First-principles data

shorted BaTiO3-based FeCAP (P4mm phase, (001) orientation) with Al(001) electrodes, 16 cation planes thick, ending in TiO2 below and BaO above, fcc Al strained to fit the film, started as one domain, polarized away from the top interface, planes counted from the interface that the polarization points away from; r2SCAN+rVV10 (remark: not checked against measurements; an electrode reconstructed); out-of-plane polar cation-anion offset in cation plane 13: 0.02 Å; out-of-plane polar cation-anion offset in cation plane 14: -0.02 Å; out-of-plane polar cation-anion offset in cation plane 15: -0.04 Å; out-of-plane polar cation-anion offset in cation plane 16: -0.13 Å